Computed values

1. Hf(NEtMe)4 adsorbed on hydroxylated monoclinic HfO2(-111), with 2.3 terminal OH, 2.3 bridging OH and 2.3 H2O per nm², coverage 0.76 per nm², reacted: HfC12H33N4 (with H from the surface, on Hf and O): HSE06-D3//r²SCAN+rVV10 (remark: not checked against measurements; other products may be lower) reactive adsorption energy relative to the gas-phase molecule (negative = exothermic) -2.68 eV
2. EtSH adsorbed on bare tetragonal SrTiO3(001), SrO-ended, coverage 0.83 per nm², reacted: split into C2H5S (on Sr) and H (on O), 1 S-H bond opened: ωB97M-V//r²SCAN+rVV10 (remark: not checked against measurements; the real surface's reconstruction is left out; other products may be lower) reactive adsorption energy relative to the gas-phase molecule (negative = exothermic) -1.88 eV
3. NF3 adsorbed on bare β-Si3N4(0001), coverage 0.67 per nm², reacted: split into N (on N) and 3 × F (on Si), 3 F-N bonds opened: HSE06-D3//r²SCAN+rVV10 (remark: not checked against measurements; the surface is metastable, as it has a lower form; other products may be lower) reactive adsorption energy relative to the gas-phase molecule (negative = exothermic) -13.09 eV
4. AsH3 adsorbed on bare bixbyite In2O3(111), coverage 0.56 per nm², reacted: split into AsH2 (on O) and H (on O), 1 As-H bond opened: RPBE-D3//r²SCAN+rVV10 (remark: not checked against measurements; electrons probably enter the slab's conduction band, so it's sensitive to the cell and method; other products may be lower) reactive adsorption energy relative to the gas-phase molecule (negative = exothermic) -1.62 eV
5. O3 adsorbed at the bare (110) facet of InAs, coverage 0.64 per nm², reacted: split into O2 (on As and In) and O (on As and In), 1 O-O bond opened: RPBE-D3//r²SCAN+rVV10 (remark: the same calculation in r2SCAN+rVV10 missed its lab check; other products may be lower) reactive adsorption energy relative to the gas-phase molecule (negative = exothermic) -3.60 eV
6. SiHCl3 adsorbed on hydroxylated hexagonal La2O3(0001), with 10.0 OH per nm², coverage 0.83 per nm², reacted: split into SiHCl2 (on O) and Cl (on La), 1 Si-Cl bond opened: RPBE-D3//r²SCAN+rVV10 (remark: not checked against measurements; one of several forms of this termination; the surface is metastable, as it has a lower form; other products may be lower) reactive adsorption energy relative to the gas-phase molecule (negative = exothermic) -2.28 eV
7. TaCl5 on p(2×1)-O/W(110), 0.5 ML O in threefold hollows, coverage 0.88 per nm², reacted: split into TaCl3 (on O and W) and 2 × Cl (on W), 2 Ta-Cl bonds opened: vdW-DF2 (remark: not checked against measurements; other products may be lower) reactive adsorption energy relative to the gas-phase molecule (negative = exothermic) -1.50 eV
8. HBr over fluorinated m-ZrO2(001) (7.5 F_br per nm²), coverage 0.93 per nm², reacted: split into Br (on Zr) and H (on O), 1 Br-H bond opened: HSE06-D3//r²SCAN+rVV10 (remark: not checked against measurements; other products may be lower) reactive adsorption energy relative to the gas-phase molecule (negative = exothermic) -1.42 eV
9. HNMe2 adsorbed on AlN(0001), with OH on three in four of the top Al atoms and H2O on the rest, coverage 1.00 per nm², reacted: C2H8N (with H from the surface, unbound): ωB97M-V//r²SCAN+rVV10 (remark: not checked against measurements; the slab has an unscreened polarization field; the surface is metastable, as it has a lower form; other products may be lower) reactive adsorption energy relative to the gas-phase molecule (negative = exothermic) -1.08 eV
10. WCl5 on hydroxylated w-ZnO(0001) with 5.6 bridge-bonded OH per nm², coverage 0.92 per nm², reacted: WOCl5 (with O from the surface, on Zn): rev-vdW-DF2//r²SCAN+rVV10 (remark: not checked against measurements; the slab has an unscreened polarization field; other products may be lower) reactive adsorption energy relative to the gas-phase molecule (negative = exothermic) -4.19 eV